r²SCAN run on Ag4TeSe5 in I4/m, (001) surface finished: surface energy σ = 0.33 J m-2
r²SCAN run on (110)-oriented Mo7Zr4SeO32 surface in No. 1 finished: surface energy σ = 0.63 J m-2
r²SCAN run on Cs4OsO4 in C2/m finished: maximum local magnetic moment = 0.81 Bohr magnetons, magnetisation μ0M = 0.00 T, energy of the lowest non-ferromagnetic order relative to the ferromagnetic state = -1 meV per magnetic atom
r²SCAN run on (10-11)-oriented GaMnV6 surface in No. 166 finished: surface energy σ = 2.53 J m-2